DFT results

AgGaMgPt [F-43m, No. 216], Cd incorporated on the Mg sublattice (CdMg), 1 in 8 by hybrid DFT (HSE06) (remark: doubtful) → density of states within about 0.4 eV of the Fermi energy 0.277 states/eV per atom
Mn2ZnZr3 [P4/mmm, No. 123] by GAM → density of states within about 0.2 eV of the Fermi energy 1.140 states/eV per atom
CSi3Sn [Cm, No. 8] by DFT-PBEsol → computed bandgap energy 0.0 eV
AgBiSF2 [Cmcm], (100) surface, 3.8 Å film by hybrid DFT (HSE06) → surface energy per unit area 0.1 J/m2
Ca4AuAg2 [R-3m], neutral C interstitial, 28-atom cell, from the pure elements by r2SCAN+SOC (remark: doubtful: it includes the strain energy of another functional's geometry) → ΔEf 1.9 eV
PtSbAs [P213] by WC → computed bandgap energy 0.0 eV
CuMgMn3O8 [C2/m, No. 12], Bi incorporated on the Mn sublattice (BiMn) (site 1 of 2), 1 in 6 by DFT-PBEsol (remark: doubtful) → energy of substitution 0.7 eV
CoNi2Zn [I4/mmm], (100) surface, 5.3 Å film by hybrid DFT (HSE06) (remark: doubtful: the cells may be in different spin or electronic states, so their differences needn't come from the stated change) → density of states within about 0.2 eV of the Fermi energy 0.208 states/eV per atom, spin polarisation near the Fermi level -4.35 %, largest atomic spin magnetic moment 2.066 μ_B